At the HSE level, RuOsP8 [P-31c, No. 163] shows a computed energy band gap of 0.39 eV.

Experiment gives VSbO4 (P42/mnm) a density of 5980 kg/m³, or 5.98 g/cm³. At the r2SCAN+rVV10 level, vanadium antimonate [P21/m, No. 11] shows a crystallographic density D_x of 4.30 g/cm^3, an E_compound − E_competing phases of 48 meV/atom and a crystal binding energy relative to isolated atoms of 5.28 eV per atom.

According to r²SCAN, a (01-12)-oriented surface of Ti3Mo4C7 [R-3m, No. 166] has a surface energy per unit area of 2.90 J/m2.

At the HSE level, SbClF6 [C2/m, No. 12] shows a computed minimum direct band gap of 4.15 eV.